Computed values

| crystal | space group | system | functional | result |
|---|---|---|---|---|
| monoclinic Ca2InSbO6 | C2/m | biaxially strained by +0.8% in the (100) plane | DFT (r2SCAN) | longest O–neighbour distance in the first coordination sphere 2.437 Å; lattice strain Δd/d_0 of the (100) planes -0.614 % |
| orthorhombic GaO | Immm | biaxially strained by +4.5% in the (001) plane | DFT (PBEsol) | longest O–neighbour distance in the first coordination sphere 2.170 Å; lattice strain Δd/d_0 of the (001) planes -2.507 % |
| monoclinic In2Si2O7 | C2/m | uniaxial [001] strain of +1% | hybrid DFT (HSE06) | longest O–neighbour distance in the first coordination sphere 1.635 Å; average Poisson strain -0.338 % |
| MnPd2PtO6 | Cmmm | -0.75% biaxial strain in the (001) plane | DFT (r2SCAN) | longest O–neighbour distance in the first coordination sphere 2.143 Å; lattice strain Δd/d_0 of the (001) planes 1.009 % |
| monoclinic CaNb2O6 | C2/m | biaxially strained by +1% in the (001) plane | DFT (r2SCAN) | longest O–neighbour distance in the first coordination sphere 2.231 Å; lattice strain Δd/d_0 of the (001) planes -0.977 % |
| beta-TaNO | P21/c | biaxially strained by +0.8% in the (010) plane | DFT (r2SCAN) | longest O–neighbour distance in the first coordination sphere 2.168 Å; lattice strain Δd/d_0 of the (010) planes -0.545 % |
| orthorhombic WO3 | Pbcm | - | hybrid DFT (HSE06) | longest O–neighbour distance in the first coordination sphere 1.886 Å |
| orthorhombic Ca2VO3 | Immm | uniaxial [010] strain of -1.6% | hybrid DFT (HSE06) | longest O–neighbour distance in the first coordination sphere 2.415 Å; average Poisson strain 0.296 % |
| InVO4 | Cmcm | +1.5% biaxial strain in the (100) plane | DFT (r2SCAN) | longest O–neighbour distance in the first coordination sphere 1.773 Å; lattice strain Δd/d_0 of the (100) planes -1.000 % |
| orthorhombic ordered PbHf0.5Ti0.5O3 | Imm2 | under an applied pressure of 12 GPa | DFT (PBEsol) | longest O–neighbour distance in the first coordination sphere 2.066 Å; relative volume variation -8.358 % |
| monoclinic LiO | C2/m | uniaxial [010] strain of -3.6% | DFT (r2SCAN) | longest O–neighbour distance in the first coordination sphere 1.514 Å; average Poisson strain 1.150 % |
| monoclinic BaNb2O6 | C2/m | uniaxial [001] strain of -2.4% | hybrid DFT (HSE06) | longest O–neighbour distance in the first coordination sphere 2.178 Å; average Poisson strain 0.429 % |